At the transition-state theory on PBEsol level, a single Zr atom adsorbed at the B step edge (triangular microfacet) of Au(111) (remark: the same calculation in r2SCAN+rVV10 missed its lab check on barriers; the prefactor is assumed, and may be tenfold off) shows a rate per path of hopping on the terrace (25 °C) of 8.6e+10 s⁻¹ and a rate per path of hopping on the terrace (100 °C) of 2.5e+11 s⁻¹.
According to transition-state theory on PBEsol with r²SCAN+rVV10's prefactor, Au adatom at a close-packed Al(100) step (remark: the same calculation in r2SCAN+rVV10 missed its lab check on barriers) has a rate per path of hopping on the terrace (25 °C) of 0.0030 s⁻¹, a rate per path of hopping on the terrace (100 °C) of 3.0 s⁻¹, a rate per path of hopping on the terrace (250 °C) of 8000 s⁻¹ and a rate per path of hopping on the terrace (400 °C) of 640000 s⁻¹.